Simulation summary

Crystal  Space group  Case  Theory  Remark  Result  measured
monoclinic HfO2  P21/c  N on O's site next to Ta on Hf's site  HSE  N_O–Ta_Hf(+6) has rearranged away from the named sites; N_O–Ta_Hf(+6) may not be converged; the host may rearrange around N_O–Ta_Hf(+5)  (6+/5+) thermodynamic transition level above the valence band edge 0.30 eV; (6+/5+) thermodynamic transition level below the conduction band edge 5.39 eV  -
rhombohedral InSe  -  Va_Se defect, 3a site (0, 0, 0.49), most favorable growth conditions for the defect  r2SCAN+rVV10 with HSE06 band edges  -  defect formation energy at mid-gap 1.26 eV  -
orthorhombic NbReSi(110) surface  Ima2  Re termination above Nb and ReSi and, on the other side, Nb termination above ReSi  r²SCAN  -  mean specific surface energy 2.66 J m⁻²; average isotropic surface stress (positive = tensile) 0.2 N/m  -
Au3In0.75Sc0.25  Pmmn  configurationally random alloy  r²SCAN  -  average first-neighbour Au–In interatomic distance 2.96 angstrom; average first-neighbour Au–Sc interatomic distance 2.93 angstrom  -
trigonal BiGaTeO6  P312  Eu_Bi defect, at the allowed chemical potentials that minimize its formation energy  r2SCAN with HSE06 band edges  further charges may be stable; Its formation energy is below zero at every Fermi level, so either the crystal takes up this defect in bulk, or a competing phase that would limit it isn't listed  formation energy E_f of the defect with charge 0 for a Fermi level at the top of the valence band -0.13 eV; formation energy E_f of the defect with charge -1 for a Fermi level at the top of the valence band 2.24 eV; formation energy E_f of the defect with charge -2 for a Fermi level at the top of the valence band 5.58 eV; formation energy E_f of the defect with charge -3 for a Fermi level at the top of the valence band 8.07 eV  -
monoclinic NiP2  C2/c  (100) surface, ending in P over Ni, from the bulk band edges  HSE  -  E_vac − E_VBM 5.69 eV  -
monoclinic ZrSi2O6(11-1) surface  C2/c  O termination above Si  r²SCAN  -  E_surf 1.03 J m⁻²  -
monoclinic InTe2Se(10-1) surface  P21/m  Te (out of TeSe) termination above Se (out of TeSe) and Te  r2SCAN+rVV10  -  E_surf 0.40 J m⁻²  -
wurtzite GaN  P63mc  S on N's site next to Sn on Ga's site  HSE  -  net spin moment at charge +2 0 μ_B; net spin moment at charge +1 1 μ_B  -
orthorhombic Si2N2O  -  diffusion of interstitial chromium, doubly positive, unpaired electrons: 4  r²SCAN  -  migration energy (E_m) parallel to [0 0 1] 0.30 eV  -
monoclinic Sr2In2O5  C2/m  O_i defect, at the allowed chemical potentials that minimize its formation energy  r2SCAN with HSE06 band edges  -  defect formation energy at mid-gap 1.97 eV  -
tetragonal ordered Mg0.25Zn0.75Te(110) surface  I-42m  MgZnTe2 termination above Te, from the bulk band edges  HSE  -  E_vac − E_VBM 5.75 eV  -
InGaAlSb3  Imm2  Ga on In's site, in the growth that favours it most  r2SCAN+rVV10 with HSE06 band edges  -  formation energy E_f of the defect with charge 0 for a Fermi level at the top of the valence band 0.01 eV; formation energy E_f of the defect with charge -1 for a Fermi level at the top of the valence band 1.67 eV  -
monoclinic AgZnInTe3  Cm  Fe_Zn defect  r2SCAN+rVV10 with HSE06 band edges  -  number of unpaired spins in charge state 0 4; number of unpaired spins in charge state -1 3  -
Ga1.75Y0.25Se3  Cc  configurationally random alloy  HSE  The cell didn't keep the structure that is given, since its atoms moved up to 1.1 Å from their sites, so its values are those of a distorted form  E_c(k ≈ (0.36, 1, −0.37)) − E_VBM 2.44 eV; energy gap to the conduction band edge at the zone-boundary point k = (0.5, 0.5, −0.5) 2.70 eV  -
beta-Si3N4(10-10) surface  P63/m  Si termination above N  r²SCAN  -  mean specific surface energy 2.60 J m⁻²; occupied surface-state level above the bulk VBM 0.77 eV; energy of the lowest unoccupied surface state below the CBM 3.49 eV; average isotropic surface stress (positive = tensile) -0.8 N/m  Si3N4 (phase not stated): mean surface energy 1.8 J/m² (clean powder)
monoclinic GeAsP(001) surface  P21  As termination above P  r2SCAN+rVV10  -  cleavage energy 27.9 meV/Å²; scalar surface stress ½ Tr f (positive if tensile) 0.4 N/m  -
anti-Ruddlesden-Popper Ba4Bi2O(103) surface  -  half a plane of Ba termination above Bi, from the bulk band edges  HSE  -  electron affinity 0.99 eV  -
monoclinic CuNiMnTe3  P21/m  -  r2SCAN+rVV10  -  layer thickness d (between outermost atomic centres) 3.83 angstrom; repeat distance per layer in the bulk 6.72 angstrom; shortest interatomic distance between layers 3.82 angstrom  -
rhombohedral BiSb3Te6  R-3m  vanadium dopant on an antimony site, at the allowed chemical potentials that minimize its formation energy  r2SCAN+rVV10 with HSE06 band edges  -  formation energy E_f of the defect with charge +2 for a Fermi level at the top of the valence band 1.67 eV; formation energy E_f of the defect with charge +1 for a Fermi level at the top of the valence band 1.10 eV; formation energy E_f of the defect with charge 0 for a Fermi level at the top of the valence band 0.79 eV; formation energy E_f of the defect with charge -1 for a Fermi level at the top of the valence band 0.79 eV  -
rutile GeO2  -  N_O-Si_Ge complex  PBE0  N_O–Si_Ge(+4) has rearranged away from the named sites  (4+/0) thermodynamic transition level above the valence band edge 1.19 eV  -
trigonal Nb3TeI7  P3m1  Va_Nb defect  HSE  further charges may be stable  (0/-) thermodynamic transition level above the valence band edge 0.60 eV; (0/-) thermodynamic transition level below the conduction band edge 0.57 eV  -
tetragonal Ca2ZnN2  I4/mmm  Va_Ca defect, at the allowed chemical potentials that minimize its formation energy  r2SCAN with HSE06 band edges  further charges may be stable  formation energy E_f of the defect with charge +2 for a Fermi level at the top of the valence band 3.71 eV; formation energy E_f of the defect with charge +1 for a Fermi level at the top of the valence band 4.49 eV; formation energy E_f of the defect with charge 0 for a Fermi level at the top of the valence band 5.50 eV; formation energy E_f of the defect with charge -2 for a Fermi level at the top of the valence band 5.87 eV  -
K2Co(CO3)2·4H2O  P21/c  (10-1) surface, ending in 2 H over half a plane of O4H4, O and KC, from the bulk band edges  r2SCAN+U+rVV10  -  E_vac − E_VBM 5.16 eV  -